{"compound": "Y-Sc-Zn-Al compound Y2ScZn6Al6", "space_group": "Fmmm, No. 69", "system": "+2.4% uniaxial strain along [001], other dimensions held", "method": "DFT-LDA", "calculated band gap [eV]": 0.00}
{"compound": "Hf2ZrVMn2Si4", "space_group": "Cm", "system": "+2.4% uniaxial strain along [010]", "method": "PET-OMAD-S (machine-learned potential)", "volume [Å³ per atom]": 15.1}
{"compound": "yttrium tungsten oxide (Y6WO12)", "space_group": "R-3, No. 148", "system": "at 12 GPa", "method": "DFT (PBEsol)", "calculated band gap [eV]": 2.91}
{"compound": "Na2SnBrI3", "space_group": "I4mm", "system": "at 3 GPa", "method": "hybrid DFT (HSE06)", "change in volume [%]": -15.39}